crystal & symmetry & case & theory & remark & result \\
\hline
N vacancy near the interface of pseudomorphic Al0.5Ga0.5N on GaN(0001) & - & 3.5 Å into the Al0.5Ga0.5N from interface 1, the Ga-face (0001) of GaN against Al0.5Ga0.5N, site bonded to 2 Al + 2 Ga & HSE & one site in one model; a metastable level; this method missed its lab check & thermodynamic charge transition level ε(+2/+1) referenced to the Al0.5Ga0.5N valence band maximum 0.82 eV; distance below the Al0.5Ga0.5N CBM of the Fermi level at which charge states +2 and +1 have equal formation energy 3.33 eV \\
the reaction CH3OH* → CH3O* + H* on Ru(0001) precovered with 9.8 CO per nm² & - & 1.02 nm² cell & rev-vdW-DF2 & not checked against measurements & ΔEr (each adsorbed species calculated separately) -0.40 eV \\
β-Si3N4(0001) surface with 6.0 NH2/nm² and 6.0 NH/nm² & - & reaction N-SiH2(NHtBu)* + N → N-SiH(NHtBu)* + NH (hydrogen abstraction by a radical; following N-H* + SiH2(NHtBu)2 → N-SiH2(NHtBu)* + tBuNH2; the grafted Si is bonded to one NH of the surface), simulation cell of area 1.50 nm² & transition-state theory on rev-vdW-DF2//r²SCAN+rVV10 & not checked against measurements & log10 of the reaction rate per free site (s⁻¹) from the gas phase at 1 Torr and 100 °C 4.4; log10 of the reaction rate per free site (s⁻¹) from the gas phase at 1 Torr and 200 °C 4.6; log10 of the reaction rate per free site (s⁻¹) from the gas phase at 1 Torr and 300 °C 4.7; log10 of the reaction rate per free site (s⁻¹) from the gas phase at 1 Torr and 400 °C 4.8; lg(k/s⁻¹) for passage over the barrier from the adsorbed state at 100 °C 9.5; lg(k/s⁻¹) for passage over the barrier from the adsorbed state at 200 °C 10.1 \\
β-Ga2O3 & C2/m & Sn on Ga's site next to Zn on Ga's site, charge +1, spin 1/2, on the Ga site with 4 O at a mean 1.84 Å and the Ga site with 6 O at a mean 2.00 Å, about Cs symmetry, nucleus: Zn with 4 O at 1.87 to 2.02 Å, part of the defect, 2.02 Å from the atom with the most spin & HSE & the isotropic part lacks core polarization & a_iso(⁶⁷Zn) -20.6 MHz; axial component (A∥ − A_iso)/2 of the ⁶⁷Zn hyperfine tensor 3.17 MHz \\
alpha-quartz silicon dioxide & - & Tc-for-Si substitution (TcSi), spin-polarized, total moment 1 μB at charge state +2 and 2 μB at charge state +1 & DD-r²SCAN & - & mass-weighted displacement ΔQ between charge states +2 and +1 2.26 amu^½ Å; largest atom displacement on changing charge state, +2/+1 0.26 Å \\
P21/c monoclinic Hf0.5Zr0.5O2 with cation-site Al (6.25%) and anion-site F (3.12%) & - & fully relaxed Hf15Zr15Al2O62F2 supercell, one special quasi-random structure & HSE & not checked against measurements & minimum pseudocubic lattice parameter 5.125 Å; median of the three pseudocubic lattice parameters 5.144 Å; long-axis lattice parameter of the pseudocubic cell 5.326 Å \\
near-interface O dangling bond (one Si back-bond) in the SiO2/Si(111) system & - & at a depth of 4.2 Å in amorphous SiO2 from interface 1 & r²SCAN & one site in one model; one charge is only metastable; the defect moves or rebonds away from this site; its rebonding leaves an atom further out short of a bond; the same calculation in HSE06 missed its lab check & +1/0 trap level above the silicon valence band edge -0.04 eV \\
ZrN(100) surface carrying 1.2 adsorbed iodine atoms per nm², with no adsorbates beforehand & - & reaction I(g) → I(surface), cell area 0.84 nm² & RPBE//r²SCAN+rVV10 & not checked against measurements & mean energy of reaction for building up this coverage from zero -3.15 eV \\
C-type yttrium(III) oxide & - & Zr-for-Y substitution complexed with a Si-for-Y substitution (ZrY–SiY), charge -2, C1 symmetry, further mode above the host's phonon bands: the only one, largest on an O with 1 Zr, 2 Y and 1 O as neighbours & r²SCAN & - & harmonic vibrational frequency 731 cm^-1 \\
a parallel bilayer of CdI2-type ZnBr2 in AbC AbC stacking & - & sites lettered from the bottom, anions in capitals & optB86b-vdW & not checked against measurements & energy of the valence band top measured from the vacuum level above -7.069 eV; conduction band edge Ec relative to the vacuum level on the upper side -3.774 eV \\
MoO2I2 on I-precovered Mo(321) (5.4 I/nm²) & - & A = 1.11 nm² & RPBE//rev-vdW-DF2 & the same calculation in rev-vdW-DF2 missed its lab check on clean surfaces; the layer rearranges into a higher form than its reference, and a lower one may exist & adsorption energy (negative values indicate binding) -1.03 eV \\
the reaction CHCHCCH* → CHCCHC* + H* on Ir(100) & - & - & rev-vdW-DF2 & not checked against measurements & ΔEr (each adsorbed species calculated separately) 0.17 eV \\
Mg transport along the Σ7 symmetric tilt grain boundary of fcc Rh (boundary plane (321), tilt axis [-111]) & - & - & r²SCAN & this method missed its lab check & Q ∥ [-111] (incl. any defect formation) 1.79 eV; Q ∥ [1-45] (incl. any defect formation) 2.13 eV; minimum activation energy over directions, referenced to bulk diffusion -1.80 eV; ΔQ + E_seg for the direction of lowest activation energy, with ΔQ = Qgb − Q_bulk -1.98 eV \\
h-boron nitride & - & Mg-for-B substitution complexed with a C-for-B substitution (MgB–CB), at the measured lattice, charge +1, spin 1/2, about C1 symmetry, nucleus: N with 2 B at 1.40 to 1.41 Å and 1 Mg at 1.94 Å, 2.66 Å from the atom with the most spin & HSE & - & ¹⁴N Fermi contact hyperfine constant 40.0 MHz; dipolar hyperfine coupling T of ¹⁴N (A∥ = A_iso + 2T) 13.6 MHz; CQ(¹⁴N) -1.27 MHz; electric field gradient asymmetry parameter 0.80; ∫(ρ↑ − ρ↓) dV over the atom's Voronoi cell 0.257 electrons; Ns↑ − Ns↓ in the atom's PAW sphere 0.017 electrons \\
wurtzite AlN & P63mc & B on Al's site next to Ca on Al's site, charge +1, spin 1, about C1 symmetry, nucleus: N with 3 Al at 1.90 to 1.92 Å and 1 Ca at 2.25 Å, 3.15 Å from the atom with the most spin & PBEsol on HSE06 geometries & - & ¹⁴N Fermi contact hyperfine constant 6.98 MHz; dipolar hyperfine coupling T of ¹⁴N (A∥ = A_iso + 2T) 12.6 MHz; CQ(¹⁴N) 3.39 MHz; ∫(ρ↑ − ρ↓) dV over the atom's Voronoi cell 0.539 electrons \\
single Ni adatom on 2% biaxially tensile-strained freestanding monolayer 2H-MoS2 & - & - & r²SCAN+rVV10 & not checked against measurements & formation energy of the neutral defect relative to bulk fcc Ni 1.49 eV \\
bare Ti(0001) & - & ordered monolayer of the phosphonic acid C4H11O3P (R-PO(OH)2 → RPO3H* + ½ H2, R = butyl) & r²SCAN+rVV10 on rev-vdW-DF2 geometries & this kind of calculation missed its lab check; r2SCAN+rVV10's magnetism here may be an artefact; at one density or more, without spin, though the layer may be magnetic; at one density or more, a packing that reacted further is lower, so the layer may not last & packing density with the lowest energy per molecule among 3.37, 3.85 and 4.49 3.37 molecules/nm² \\
a single F adatom on monolayer 1T-PtS2 & - & - & r²SCAN+rVV10 & - & nearest S neighbor distance in the transition-state geometry of the most favorable hop 2.22 Å; transition-state height above the clean surface's topmost atom, for the lowest-barrier hop 1.29 Å; Bader charge in the transition state (TS) of the easiest hop -0.52 e; absolute value of the Hirshfeld-projected spin moment on the adatom, easiest-hop TS 0.28 μB \\
HfCp2Cl2 adsorbed on Si-terminated HfSi(210) (axes b < c < a) & - & - & detailed balance with unit sticking on r²SCAN+rVV10//rev-vdW-DF2 & the same calculation in rev-vdW-DF2 missed its lab check on binding energies & desorption rate constant at 200 °C, log10(k/s⁻¹) -3.5; desorption rate constant at 300 °C, log10(k/s⁻¹) 0.2; desorption rate constant at 400 °C, log10(k/s⁻¹) 2.8 \\
Hf(HN(CH3)2)(N(CH3)2)(NH2) adsorbed on Hf/N-terminated HfN(100) & - & - & rev-vdW-DF2 & - & adsorbate net charge from Bader charge analysis -0.22 e; change in work function due to adsorption of one adsorbate per 1.03 nm² -1.00 eV; wavenumber of the stiffest harmonic adsorbate mode 3372 cm^-1 \\
amorphous In-Ga-Zn-O (In:Ga:Zn = 2:3:1) & - & Ga atom (bonded to 4 O; 3.82 Å from the defect) at an O vacancy holding one H (charge +1; as H on metal; the missing O was bonded to 1 In and 2 Ga; nearest metals Ga at 1.8 Å, In at 1.9 Å, Ga at 2.8 Å, Ga at 3.3 Å and Ga at 3.4 Å) & r²SCAN & such values missed their lab check; a learned potential made the glass & ⁷¹Ga QCC (C_Q) 26.9 MHz; quadrupolar asymmetry parameter ηQ 0.21 \\
carbon & No. 227 & Se on a lattice site (SeC), charge +1, spin 1/2, about Cs symmetry, nucleus: Se with 4 C at 1.79 to 1.84 Å, part of the defect and with the most spin & r²SCAN on HSE06 geometries & the isotropic part lacks core polarization; in a test radical the isotropic part was over 25% off the all-electron value & isotropic ⁷⁷Se hyperfine coupling constant 1525 MHz; ⁷⁷Se anisotropic HFCC A_dip (A∥ = A_iso + 2A_dip) 150 MHz \\
interstitial O near the interface of Al2SiO5 on GaN(0001) & - & 0.0 Å into the amorphous Al2SiO5 from interface 2, the N face, (000-1), of GaN against Al2SiO5, bonded to 1 Al + 3 Ga at charge +2, bonded to 1 Ga + 2 Si at charge -2 & HSE & one site in one model; a metastable level; includes a wider rearrangement of the stack; the defect moves or rebonds away from this site; its depth differs with its charge; this method missed its lab check; includes rebonding & mass-weighted displacement ΔQ between charge states +2 and +1 22.6 amu^½ Å \\
wurtzite gallium(III) nitride & - & Cd-for-Ga substitution complexed with a Cd-for-Ga substitution (CdGa–CdGa), spin-polarized, total moment 2 μB at charge state 0 and 1 μB at charge state -1 & HISS & the carrier changes its orbital on the way; from an extrapolated curve; such barriers missed their lab check, and real ones can be far lower & classical hole trapping barrier from configuration-coordinate potential energy curves, defect charge -1 before capture 0.01 eV \\
the first intermediate in the aqueous cleavage of the Ge-Ge bond of GeH(OH)2-GeH3 (a cluster model of germanium) by HF2⁻ with NH4⁺ & - & 3 further explicit waters, etchant at 1 mol/L, its parts already together, associative path; at this point: adduct & ωB97M-V/SMD//B3LYP-D4 & - & Ge–Ge(leaving group) Wiberg bond index 0.94; IAO atomic charge at the Ge centre 1.06 e; IAO atomic charge on the departing Ge atom 0.25 e; new-bond Ge–F Wiberg index 0.36 \\
monoclinic HfO2 & P21/c & Ti on Hf's site next to interstitial H, net spin 0 μB at charge +1 and 1 μB at charge 0, in a metastable form at charge +1 & HISS & this method missed its lab check & (0/+) thermodynamic transition level above the valence band edge 3.45 eV; (0/+) thermodynamic transition level below the conduction band edge 3.13 eV \\
θ-aluminium oxide & - & Hf-for-Al substitution complexed with a Ga-for-Al substitution (HfAl–GaAl), charge 0, spin 1/2, on the Al site with 4 O at a mean 1.77 Å and the Al site with 6 O at a mean 1.93 Å, about C1 symmetry, nucleus: Hf with 6 O at 2.02 to 2.25 Å, part of the defect and with the most spin & PBEsol on HSE06 geometries & this charge is never the stable one & ∫(ρ↑ − ρ↓) dV over the atom's Voronoi cell 0.280 electrons \\
amorphous In-Ga-Zn-O (In:Ga:Zn = 3:1:1) & - & O atom (bonded to 1 In, 2 Ga and 1 Zn; 2.67 Å from the defect) at an O vacancy with one H 2.9 Å away (charge -1; as H on metal; the missing O was bonded to 2 In, 1 Ga and 1 Zn; the metals nearest to the vacant site are Ga at 1.4 Å, In at 2.0 Å, In at 2.2 Å, Zn at 2.4 Å and Ga at 3.2 Å) & r²SCAN & such values missed their lab check; a learned potential made the glass; the structure isn't a minimum in HSE06; it may ionize in a larger cell; metals trap two of the electrons, and in HSE06 such forms are almost never as stable as charge +1; the sign means little, as η is near 1 & nuclear quadrupole coupling constant C_Q of ¹⁷O -2.89 MHz; quadrupolar asymmetry parameter ηQ 0.97 \\
amorphous In-Ga-Zn-O (In:Ga:Zn = 1:3:6) & - & O atom (bonded to 1 In, 1 Ga and 1 Zn; 2.87 Å from the defect) at an O vacancy (charge 0; the missing O was bonded to 1 Ga and 3 Zn; nearest metals Ga at 1.6 Å, Zn at 1.7 Å, Zn at 1.8 Å, Zn at 2.7 Å and Zn at 3.0 Å) & HSE06 on r²SCAN geometries & such values missed their lab check; a learned potential made the glass & nuclear quadrupole coupling constant C_Q of ¹⁷O 4.35 MHz \\
reaction Al(CH3CH(CH2)CH3)3* + ZrF4* → Al(CH3CH(CH2)CH3)3F* + ZrF3* on Al-terminated D023-ZrAl3(110) & - & - & harmonic transition-state theory on optB88-vdW//rev-vdW-DF2 & the same calculation in rev-vdW-DF2 missed its lab check on barriers; the path may rise further; only an estimate, as no saddle converged; a reactant or product has no intact minimum & log10 of the reverse rate coefficient in s⁻¹ per surface site at 300 °C, for unit coverages of the reacting species 2.6 \\
heterostructure of Al2O3 on 4H-SiC with (0001) substrate orientation & - & O atom (bonded to 3 Al at 1.75 to 1.94 Å; 3.4 Å from the defect's centre; 5.0 Å into the amorphous Al2O3 from the interface at the C face (000-1) of 4H-SiC) at an O vacancy (charge 0; 5.3 Å into the amorphous Al2O3 from the interface at the C face (000-1) of 4H-SiC) in a stack & HSE06 ΔSCF & atoms' shifts narrowly missed their lab check; one small model of the interface & EB(O 1s, with defect) − EB(O 1s, same atom without defect) -0.46 eV \\
tetragonal (P42/nmc) Hf0.5Zr0.5O2 with Sc on 12.5% of the cation sites and W on 6.25% of the cation sites & - & stress-free, one quasi-random Hf13Zr13Sc4W2O64 cell & r²SCAN+rVV10 & the tetragonal cell is distorted, and is tetragonal only on average & mean qB(Sc) 2.13 e; mean qB(Hf) 2.73 e; mean qB(Zr) 2.70 e; mean qB(W) 3.14 e; mean qB(O) -1.33 e \\